DFT results

When HfPtCuZn (#216) is calculated with r²SCAN, the Zn 3d orbital occupancy per atom is 10 and the barycentre of the filled part of the Zn 3d band referenced to the Fermi energy is -7.36 eV.

We ran r²SCAN+rVV10 shifted to the HSE06 gap on C₁₁H₉F₂N₃O (#2) and found that its photon energy at which the direct absorption coefficient reaches 1 μm⁻¹ is 4.50 eV, its calculated optical absorption onset relative to Eg is 0.02 eV, its photon energy at which the direct absorption coefficient reaches 10 μm⁻¹ is 4.80 eV, its α at 589 nm (direct transitions only) is 0.00 per μm and its ideal solar cell efficiency η (thickness L = 0.5 μm, direct absorption) is 0.0 %.